First-principles data

Compound  Space group  Case  Functional  Remark  Result
monoclinic hafnium oxide  P2₁/c  Br incorporated on the O sublattice, charge 0, spin 1/2, on the O site with 3 Hf at a mean 2.08 Å, about C1 symmetry, nucleus: Hf with 7 O at 2.05 to 2.26 Å, 5.48 Å from the atom with the most spin  PBEsol on HSE06 geometries  hardly checked against measurements for such a metal; the orbital term is left out, and may be large; the isotropic part lacks core polarization  ¹⁷⁷Hf isotropic hyperfine parameter a_iso 14.3 MHz; axial part (A∥ − A_iso)/2 of the ¹⁷⁷Hf hyperfine tensor -0.35 MHz
stepped silicon (001)-(2×1) surface, rebonded SB edge structure, all other surface sites capped by H  -  reaction SiH3Cl(g) → SiH2Cl* + H* (dissociative adsorption) at the two atoms of the upper terrace's last dimer (bare Si and bare Si), in-plane supercell area 4.73 nm²  transition-state theory on rev-vdW-DF2//r2SCAN+rVV10  r2SCAN+rVV10 missed its lab check on barriers  log10 of the surface reaction rate constant in s⁻¹, starting from the adsorbed state, at 800 °C 9.6
amorphous Ga-Zn oxide (Ga:Zn = 2:1)  -  Zn atom (bonded to 4 O; 3.92 Å from the defect) at interstitial H (charge -1; as a hydroxyl; nearest metals Zn at 2.3 Å, Ga at 2.5 Å, Ga at 3.1 Å, Zn at 3.4 Å and Ga at 3.4 Å)  LAK on r2SCAN geometries  such values missed their lab check; a learned potential made the glass; metals trap two of the electrons  C_Q(⁶⁷Zn) 11.9 MHz
amorphous In-Ga-Zn oxide (In:Ga:Zn = 3:1:1)  -  O atom (bonded to 4 In; 2.90 Å from the defect) at interstitial H (charge -1; as H on metal; nearest metals In at 1.8 Å, In at 2.3 Å, In at 2.7 Å, In at 3.0 Å and Ga at 3.2 Å)  LAK on r2SCAN geometries  such values missed their lab check; a learned potential made the glass; usually not the lowest form at this charge  nuclear quadrupole coupling constant C_Q of ¹⁷O 2.71 MHz
breakdown of CHCCH(CH)O already adsorbed on rhodium (100) into CHCHO* and CHC*  -  -  rev-vdW-DF2  this method missed its lab check  barrier height from the adsorbed reactant to the transition state 0.62 eV
SiO₂(101) (α-cristobalite, 4.9 single silanols/nm²)  -  reaction O-SiH(NMe2)2* + NH3 → O-Si(NH2)(NMe2)2* + H2 (co-reactant's ligand exchange; following O-H* + SiH(NMe2)3 → O-SiH(NMe2)2* + HNMe2; the grafted Si is bonded to one O of the surface), A_cell = 1.63 nm²  r2SCAN+rVV10  charges from the smooth valence density  Bader charge on the reacting O atom in the transition state -1.47 e; Bader charge on the reacting Si atom in the transition state 3.10 e; Bader charge on the reacting N atom in the transition state -1.52 e
vanadium aluminum carbide  P6₃/mmc  one B atom captured by the V monovacancy, B neighboring 3 C, incl. V vacancy formation, μ_B from B₂H₆ with H₂ as product, μ_V from pure V  r2SCAN  not checked against measurements  solution energy without ZPE correction 3.88 eV; E_sol (with ZPE) 3.54 eV
added Co atom in a-Al₂SiO₅  -  averaged over the lowest-energy site in each cell  PBEsol on r2SCAN geometries  not checked against measurements; a learned potential made the glass; charge or spin leaves the guest in some cells; this method may prefer other sites; inside a band  (3+/2+) level relative to the valence band maximum -0.53 eV
monoclinic zirconia  P2₁/c  Ta–N complex (Ta_Zr–N_O), charge -1, spin 1/2, on the O site with 4 Zr at a mean 2.21 Å, about C1 symmetry, nucleus: Zr with 6 O at 2.07 to 2.32 Å and 1 N at 2.19 Å, 3.26 Å from the atom with the most spin  r2SCAN on HSE06 geometries  hardly checked against measurements for such a metal; the isotropic part lacks core polarization; in a test radical the isotropic part was over 25% off the all-electron value  anisotropic component (A∥ − A_iso)/2 of the ⁹¹Zr hyperfine tensor 2.29 MHz
the reaction CH3CCH2* → CH2CCH2* + H* on Hf/N-terminated HfN(100)  -  -  harmonic transition-state theory on r2SCAN+rVV10//rev-vdW-DF2  the same calculation in rev-vdW-DF2 missed its lab check on barriers  200 °C forward rate constant, log10(k/s⁻¹) 5.3; 300 °C forward rate constant, log10(k/s⁻¹) 6.4; 400 °C forward rate constant, log10(k/s⁻¹) 7.3; log₁₀(k_−1/s⁻¹), reverse step, per site with θ = 1 for each reacting adsorbate, T = 300 °C 2.4
bare Mo(110)  -  band of the C-H stretch of CH3 bonded to C (the higher in wavenumber of 2 such; one mode per cell) at the reacting site before the step Et* + H* → C2H6 (earlier: C2H6 dissociates at a bond to H), 1.1 nm² cell  r2SCAN+rVV10  not checked against measurements  infrared band strength per cell for out-of-plane polarisation 6.7 km/mol
V_As–S complex near the interface of Al₂O₃ with As-terminated In₀.₅Ga₀.₅As(001)  -  top interface Al₂O₃/In₀.₅Ga₀.₅As(001) with As termination, no. 1, 1.1 Å on the In₀.₅Ga₀.₅As side  HSE06  one site in one model  M_tot (spin) for charge state +1 0.00 μ_B; distance from the S atom to its nearest bonded neighbor, Al, in the +1 charge state 2.280 Å; IAO-based partial atomic charge on S at total charge +1 -0.38 e
monolayer ZrSSe on monolayer GaSe, Se-Zr-S from the bottom, in AbbA BaC stacking  -  stacking notation starts at the bottom, capitals mark anions, common in-plane lattice imposed on the layers  optB86b-vdW  not checked against measurements  valence band maximum with respect to the top-surface vacuum level -5.863 eV; conduction band minimum relative to the top vacuum level -5.264 eV
the sublimation 1/2 Hf2(C6H15NSi)2(NMe2)4(s) → HfC10H27N3Si(g) (C6H15NSi has SMILES CC[Si]([N-2])(CC)CC)  -  molecular crystal, space group P21/c, 2 formula units per primitive cell, hypothetical packing copied from the Ti analogue  rev-vdW-DF2  this method missed its lab check on differences between like compounds  zero-point energy contribution to the sublimation enthalpy -1.7 kJ mol⁻¹
MgZnSe₂  P-4m2  As incorporated on the Zn sublattice, ordered compound, μi set to the pure elements  HSE06  not checked against measurements  defect formation enthalpy with the Fermi energy at midgap 3.02 eV; thermodynamically stable charge state at EF = E_VBM + Eg/2 1 e; formation energy in the +2 charge state with the Fermi level at the valence band maximum 1.24 eV; formation energy in the +1 charge state with the Fermi level at the valence band maximum 1.55 eV; formation energy in the 0 charge state with the Fermi level at the valence band maximum 3.44 eV; formation energy in the -1 charge state with the Fermi level at the valence band maximum 5.79 eV
molecular N₂ at an interstitial site in a-InGaZnO₄ with a reduced density of 5.24 g/cm³  -  mean over sites next to voids  HSE06 (relaxed in HSE06) + transition-state theory with r2SCAN prefactors  a learned potential made the glass; not checked against measurements; a lower hop is often missed; one hop doesn't show how mobile it is  decimal logarithm of the lowest-barrier N₂ hopping rate per second at 100 °C, charge 0 -13.2; decimal logarithm of the lowest-barrier N₂ hopping rate per second at 250 °C, charge 0 -6.1; decimal logarithm of the lowest-barrier N₂ hopping rate per second at 400 °C, charge 0 -2.1
Pt  Fm-3m  A step (close-packed, with a square microfacet) on the (111) surface, unreconstructed, one layer high, from the vicinal (335) surface with terraces 8.8 Å wide  RPBE on rescaled PBEsol geometries  such dipoles came out smaller than the few measured ones  step dipole per period along the edge (positive values lower the work function) 0.087 D
amorphous In-Zn oxide (In:Zn = 5:1)  -  In atom (bonded to 6 O; 3.31 Å from the defect) at an O vacancy holding two H (charge 0; as two H on metals; the missing O was bonded to 3 In; nearest metals In at 2.0 Å, In at 2.1 Å, In at 2.2 Å, In at 3.3 Å and Zn at 3.3 Å)  HSE06 on r2SCAN geometries  such values missed their lab check, which had only other elements; a learned potential made the glass  C_Q(¹¹⁵In) 174 MHz
antipolar Pbca polymorph of ZrO₂ co-substituted with lanthanum (6.25% of metal sites) and scandium (6.25% of metal sites) and compensated by oxygen vacancies (3.12% of oxygen sites)  -  cell and ions relaxed to zero stress, single Zr₂₈La₂Sc₂O₆₂ SQS cell  HSE06 on r2SCAN+rVV10 geometries  not checked against measurements  computed electronic band gap (counting any defect levels) 4.97 eV
interstitial O near the interface of amorphous HfO2 on amorphous InGaZnO4  -  4.5 Å into the amorphous InGaZnO4 from interface 2, bonded to 2 O at charge +2, bonded to 1 In + 2 Zn at charge -2, Fermi level at the VBM of amorphous InGaZnO4, against O2 molecules  HSE06  one site in one model; not checked against measurements  E_form(q = 0) 1.42 eV
cobalt  Fm-3m  C-H interstitial pair, supercell size: 108 sites  r2SCAN  -  C–H interatomic distance (most energetically favourable geometry identified) 3.56 Å
vanadium disilicide  P6₂22  free-standing (10-10) slab, 1.13 nm thick,, 17 atomic layers, symmetric Si termination, as-cut d12 = 0.64 Å to the subsurface Si layer  PBEsol on rescaled r2SCAN geometries  functionals differ widely on its moments  N(EF) 0.826 states/(eV atom)
zirconium disilicide  Cmcm  Nb incorporated on the Si sublattice, energetically preferred site among the inequivalent ones  r2SCAN  not checked against measurements  dissolution energy of Nb with elemental bulk Nb and Si as reference states 1.34 eV
amorphous In-Ga oxide (In:Ga = 1:5)  -  In atom (bonded to 5 O; 3.95 Å from the defect) at interstitial H (charge +1; as a hydroxyl; nearest metals Ga at 2.3 Å, Ga at 2.5 Å, In at 2.5 Å, Ga at 2.6 Å and Ga at 3.0 Å)  LAK on r2SCAN geometries  such values missed their lab check, which had only other elements; a learned potential made the glass  C_Q(¹¹⁵In) 290 MHz